First-principles data

r2SCAN+D3(BJ) predicts that InSbTe₃ in R3m (+1.5% [11̄00]/[0001] shear strain) has a lowest optical phonon at the zone centre (negative if imaginary) of 34.51 cm⁻¹.
PBEsol predicts that Mg3Y2Mn in P4/mmm (remark: without LO-TO splitting) has a highest zone-center phonon frequency of 259 cm-1.
r2SCAN predicts that PbSiGe6 in I-4 has a lowest optical phonon at the zone centre (negative if imaginary) of 63.72 cm⁻¹.
PET-MAD-S 1.6 (machine-learned potential) gives NiSe in P4₂/mmc a highest zone-centre vibration of the computed cell of 322.8 cm⁻¹.
PET-OMat-S (machine-learned potential) predicts that Zr₂VC₃ in P4/mmm has a shear modulus (Hill average) of 159.5 GPa, a Young's modulus (Hill average) of 387.2 GPa, an elastic constant C11 of 433.0 GPa, an elastic constant C12 of 139.8 GPa, an elastic constant C13 of 97.95 GPa and an elastic constant C33 of 488.9 GPa.
PBEsol gives CdZn3SeS3 in Amm2 a mean electron effective mass of 0.13 m_e.
r2SCAN predicts that BaGeS₂ in Pm has a lowest optical phonon at the zone centre (negative if imaginary) of 86.35 cm⁻¹, a mean lattice thermal conductivity at 300 K of 2.017 W/(m K) and a mean lattice thermal conductivity at 300 K with a single isotope of each element of 2.034 W/(m K).
PBEsol gives cubic Laves phase YbCo₂ (+3% biaxial (001) strain at constant perpendicular cell length) (remark: without LO-TO splitting) a highest zone-center phonon frequency of 233 cm-1.